First-principles data

Q: What does HSE06 hybrid DFT give for Ra<sub>2</sub>DyNbO<sub>6</sub> (No. 225) (remark: without spin-orbit coupling)?
A: The assured electron DOS mass m<sub>de</sub> calculated with the HSE06 hybrid functional is 2.76 mₑ and the min[E<sub>CB2</sub>(k) − E<sub>CB1</sub>(k)] for k near the CBM (HSE06, up to 5 eV) is 0.00 eV.

Q: What does HSE06 hybrid DFT give for 2H-MoTe2 (P63/mmc)?
A: The assured electron DOS mass m<sub>de</sub> calculated with the HSE06 hybrid functional is 1.73 mₑ.

Q: What does HSE06 hybrid DFT give for Sr2GaTaO6 (I4/m)?
A: The assured electron DOS mass m<sub>de</sub> calculated with the HSE06 hybrid functional is 1.60 mₑ and the min[E<sub>CB2</sub>(k) − E<sub>CB1</sub>(k)] for k near the CBM (HSE06, up to 5 eV) is 0.04 eV.

Q: What does HSE06 hybrid DFT give for CsAuTe (No. 51)?
A: The assured electron DOS mass m<sub>de</sub> calculated with the HSE06 hybrid functional is 0.43 mₑ.